At the rev-vdW-DF2 level, CH₃CH(CH₃)OH adsorbed at Rh(111) with 2.5 nm⁻² of pre-adsorbed Me-amd (1.57 nm² cell, Me-amd: N,N'-dimethylacetamidinate) shows a C-C bond length within the adsorbate of 1.52 Å and a C-O bond length within the adsorbate of 1.44 Å.